formula  symmetry  system  functional  remark  ΔΦ relative to the clean surface [eV]
Cu  Fm-3m  solute Pb on the (111) surface, unreconstructed, with the B step (close-packed, with a triangular microfacet), on the vicinal (332) surface with terraces 11.7 Å wide, one Pb per 7.6 Å of step, with Pb as an adatom on the terrace, in an hcp hollow  PBEsol  converged only to about 0.04 eV  -0.34
Pt  Fm-3m, cubic  Co impurity on the (111) surface, surface: vicinal (332) (unreconstructed), step: B (close-packed, triangular microfacet), terrace width: 12.8 Å, line density: 1 Co/8.3 Å of step, site: substitutional Co_Pt in the step edge  PBEsol  converged only to about 0.04 eV  0.01